Simulation summary

compound, symmetry, case, theory, surface energy σ [J/m2]
TaWCoNiB2, Pmn21, "(120) surface, no spin", DFT (r2SCAN), 3.21
Hf4GaGe, I422, (332) surface, DFT (r2SCAN), 2.12
La4NiAl, F-43m, (100) surface, DFT (r2SCAN), 0.90
Ag2S2O7, C2/c, (20-1)-oriented surface, r2SCAN+rVV10, 0.46